Computed values

YBi2 (space group Cmcm) by r²SCAN (remark: doubtful) -> density of states N(E) averaged over approximately EF ± 0.2 eV 0.450 states/eV per atom